First-principles data

c-In<sub>2</sub>O<sub>3</sub>, substitutional iridium on the indium site (Ir<sub>In</sub>), charge +2, spin 1, on the In site with 6 O at a mean 2.18 Å, about Ci symmetry, nucleus: In with 6 O at 2.12 to 2.28 Å, 3.37 Å from the atom with the most spin, mean of 2 alike; r²SCAN on HSE06 geometries; indium-115 quadrupole coupling constant eQV_zz/h: 153 MHz; Voronoi spin population of the atom: -0.002 electrons
InGaZnO4 [P2/m], W on Ga's site, Ga and Zn ordered in rows, charge +2, spin 1/2, about Cs symmetry, nucleus: In with 6 O at 2.15 to 2.32 Å, 3.73 Å from the atom with the most spin; PBEsol on HSE06 geometries (remark: sensitive to the k-mesh); indium-115 quadrupole coupling constant eQV_zz/h: 217 MHz; Voronoi spin population of the atom: 0.004 electrons